Q: What does HSE06@PBE give for a two-dimensional structure of ZrSn<sub>2</sub>S<sub>6</sub> (isotropic in-plane strain of -1%)?
A: The calculated direct band gap is 2.402 eV.